Calculated properties

Zr2FeCo (space group P4/mmm) by r²SCAN → electric field gradient Vzz at Co 0.84 ×10²¹ V/m², EFG asymmetry (Co) 0.00, Co NQCC (absolute value) 8.53 MHz, highest zero-field quadrupole resonance frequency of the Co nuclei 1.83 MHz
K2Ni(C4O2S2)2·2H2O (space group P21/c) by r²SCAN+rVV10 → electric field gradient Vzz at K 2.27 ×10²¹ V/m², EFG asymmetry (K) 0.85, K NQCC (absolute value) 3.31 MHz, highest zero-field quadrupole resonance frequency of the K nuclei 1.84 MHz, electric field gradient Vzz at Ni -18.3 ×10²¹ V/m², EFG asymmetry (Ni) 0.41
tetragonal ScNb2Pd9 (space group No. 139) by r²SCAN → electric field gradient Vzz at Sc -1.51 ×10²¹ V/m², EFG asymmetry (Sc) 0.00, Sc NQCC (absolute value) 8.01 MHz, highest zero-field quadrupole resonance frequency of the Sc nuclei 1.72 MHz, electric field gradient Vzz at Nb -4.33 ×10²¹ V/m², EFG asymmetry (Nb) 0.00
rhombohedral Sc2MgZn16 (space group No. 160) by r²SCAN → electric field gradient Vzz at Mg -0.42 ×10²¹ V/m², EFG asymmetry (Mg) 0.00, Mg NQCC (absolute value) 2.03 MHz, highest zero-field quadrupole resonance frequency of the Mg nuclei 0.609 MHz
orthorhombic SrPb (space group No. 63) by r²SCAN → electric field gradient Vzz at Sr -1.84 ×10²¹ V/m², EFG asymmetry (Sr) 0.43, Sr NQCC (absolute value) 13.6 MHz, highest zero-field quadrupole resonance frequency of the Sr nuclei 2.23 MHz, electric field gradient Vzz at Pb -47.6 ×10²¹ V/m², EFG asymmetry (Pb) 0.36
orthorhombic Ti3ZnN (space group No. 63) by r²SCAN → electric field gradient Vzz at Zn 6.67 ×10²¹ V/m², EFG asymmetry (Zn) 0.56, Zn NQCC (absolute value) 19.7 MHz, highest zero-field quadrupole resonance frequency of the Zn nuclei 5.59 MHz, electric field gradient Vzz at N 0.34 ×10²¹ V/m², EFG asymmetry (N) 0.82
V6IrPd (space group Pm-3) by r²SCAN → electric field gradient Vzz at V -1.91 ×10²¹ V/m², EFG asymmetry (V) 0.47, V NQCC (absolute value) 2.41 MHz, highest zero-field quadrupole resonance frequency of the V nuclei 0.504 MHz, electric field gradient Vzz at Ir 0.00 ×10²¹ V/m², electric field gradient Vzz at Pd 0.00 ×10²¹ V/m²
triclinic NaNbAs2O7 (space group No. 1) by r²SCAN → electric field gradient Vzz at Na -1.41 ×10²¹ V/m², EFG asymmetry (Na) 0.89, Na NQCC (absolute value) 3.56 MHz, highest zero-field quadrupole resonance frequency of the Na nuclei 2.00 MHz, electric field gradient Vzz at Nb 7.26 ×10²¹ V/m², EFG asymmetry (Nb) 0.62
hexagonal SmAgPb (space group No. 186) by r²SCAN → electric field gradient Vzz at Ag 1.69 ×10²¹ V/m², EFG asymmetry (Ag) 0.00, electric field gradient Vzz at Pb 13.3 ×10²¹ V/m², EFG asymmetry (Pb) 0.00
rhombohedral MnTi3Sn2(PO4)6 (space group No. 146) by r²SCAN+U → electric field gradient Vzz at Mn 1.49 ×10²¹ V/m², EFG asymmetry (Mn) 0.00, Mn NQCC (absolute value) 11.9 MHz, highest zero-field quadrupole resonance frequency of the Mn nuclei 3.57 MHz
orthorhombic LaPoI (space group No. 59) by r²SCAN+rVV10 → electric field gradient Vzz at La 2.91 ×10²¹ V/m², EFG asymmetry (La) 0.80, La NQCC (absolute value) 14.5 MHz, highest zero-field quadrupole resonance frequency of the La nuclei 2.90 MHz, electric field gradient Vzz at Po 2.94 ×10²¹ V/m², EFG asymmetry (Po) 0.23
tetragonal Y2RuCuC (space group No. 123) by r²SCAN → electric field gradient Vzz at Cu 0.89 ×10²¹ V/m², EFG asymmetry (Cu) 0.00, Cu NQCC (absolute value) 4.75 MHz, highest zero-field quadrupole resonance frequency of the Cu nuclei 2.38 MHz, electric field gradient Vzz at C -3.47 ×10²¹ V/m², EFG asymmetry (C) 0.00
tetragonal CaNbRh (space group No. 129) by r²SCAN+rVV10 → electric field gradient Vzz at Ca -2.98 ×10²¹ V/m², EFG asymmetry (Ca) 0.00, Ca NQCC (absolute value) 2.94 MHz, highest zero-field quadrupole resonance frequency of the Ca nuclei 0.629 MHz, electric field gradient Vzz at Nb 1.52 ×10²¹ V/m², EFG asymmetry (Nb) 0.00
orthorhombic La2Pd5Ga3 (space group No. 72) by r²SCAN → electric field gradient Vzz at La 2.40 ×10²¹ V/m², EFG asymmetry (La) 0.44, La NQCC (absolute value) 12.0 MHz, highest zero-field quadrupole resonance frequency of the La nuclei 2.52 MHz
La[B(OH)4](SO4)·H2O (space group P-1) by r²SCAN+rVV10 → electric field gradient Vzz at La -10.6 ×10²¹ V/m², EFG asymmetry (La) 0.50, La NQCC (absolute value) 53.0 MHz, highest zero-field quadrupole resonance frequency of the La nuclei 11.1 MHz, electric field gradient Vzz at B -0.25 ×10²¹ V/m², EFG asymmetry (B) 0.16
tetragonal ScMn2Sn2 (space group No. 139) by r²SCAN → electric field gradient Vzz at Sc -0.34 ×10²¹ V/m², EFG asymmetry (Sc) 0.00, Sc NQCC (absolute value) 1.82 MHz, highest zero-field quadrupole resonance frequency of the Sc nuclei 0.390 MHz, electric field gradient Vzz at Mn -0.43 ×10²¹ V/m², EFG asymmetry (Mn) 0.00